{"compound": "InAlAsSb", "space_group": "P3m1", "system": "-0.5% uniaxial strain along [11-20]", "method": "DFT-PBEsol", "average volume per atom [Å³/atom]": 28.4}
{"compound": "Hf2CSi", "space_group": "Pmmn", "system": "under an applied pressure of 3 GPa", "method": "DFT-PBE", "electronic DOS in a window of about ±0.2 eV centered on the Fermi energy [states/eV per atom]": 0.259}
{"compound": "Cd5Se2Te3", "space_group": "I-4m2", "system": "at 2 GPa", "method": "DFT-PBE", "m_e* [m_e]": 0.06}
{"compound": "titanium vanadium nitride Ti3V2N5", "space_group": "Immm", "system": "under uniaxial strain of -0.5% in the [100] direction", "method": "DFT-r2SCAN", "d_max from V to its first coordination shell [Å]": 2.100, "mean transverse strain ε_trans [%]": 0.133}
{"compound": "zinc-blende CuCl", "space_group": "F-43m", "measured": "transverse speed of sound = 1.456 km/s (zincblende, Hill average from single-crystal stiffnesses, ultrasonic pulse), Debye temperature = 240 K (sphalerite, 300 K)", "method": "DFT-PBE", "polycrystalline transverse sound velocity [km/s]": 1.592, "Debye temperature Θ_D from the average sound velocity [K]": 197.3}
{"compound": "magnesium cadmium sulfide MgCd3S4", "space_group": "Amm2", "method": "DFT-r2SCAN", "calculated E_g [eV]": 1.98}
{"compound": "Eu-Mo-Re compound Eu2Mo3Re", "space_group": "P6_3/mmc", "method": "PBE+U", "largest local spin magnetic moment μ_spin [Bohr magnetons]": 6.670}
{"compound": "NbPCl", "space_group": "P-6m2", "system": "under an applied pressure of 1.5 GPa", "method": "vdW-DF-C09", "electronic DOS in a window of about ±0.4 eV centered on the Fermi energy [states/eV per atom]": 0.634}
{"compound": "AsSb3Se3Te3", "space_group": "Cm", "method": "TASK", "remark": "doubtful", "calculated smallest valence-to-conduction band gap at the same k-point [eV]": 0.427}
{"compound": "K-Al-Ga compound KAl2Ga", "space_group": "F-43m", "method": "DFT-PBEsol", "wavenumber of the lowest-lying optical phonon at the Brillouin zone centre (negative if imaginary) [cm^-1]": 106.7}
{"compound": "indium gallium copper oxide InGaCuO4", "space_group": "R3m", "system": "under uniaxial strain of -1% in the [0001] direction", "method": "DFT-PBEsol", "magnetic moment [Bohr magnetons per atom]": 0.14}
{"compound": "strontium calcium titanium oxide Sr2CaTi3O9", "space_group": "P4/mmm", "system": "under an applied pressure of 6 GPa", "method": "PET-MAD-S 1.6 (machine-learned potential)", "average volume per atom [Å³/atom]": 11.4}
{"compound": "Th2BiO2I", "space_group": "P4mm", "method": "MACE-MPA-0 (machine-learned potential)", "wavenumber of the lowest-lying optical phonon at the Brillouin zone centre (negative if imaginary) [cm^-1]": 74.76}
{"compound": "indium gallium sulfide In2GaS3", "space_group": "Immm", "system": "biaxially strained by +1.5% in the (001) plane", "method": "DFT-PBE", "d_max from S to its first coordination shell [Å]": 2.904, "perpendicular strain ε_⊥ along the (001) normal [%]": -1.218}
{"compound": "strontium calcium ruthenium oxide SrCaRu2O6", "space_group": "Amm2", "system": "under uniaxial strain of -3% in the [010] direction", "method": "DFT-PBEsol", "average volume per atom [Å³/atom]": 11.2}
{"compound": "zirconium sulfide ZrS2", "system": "sheet, in-plane uniaxial ε = +4.8%, ⊥ shortest lattice translation", "method": "revPBE", "E(ε) − E(0) [meV/atom]": 18.91, "in-plane uniaxial stress (+ tensile, − compressive) [N/m]": 3.082}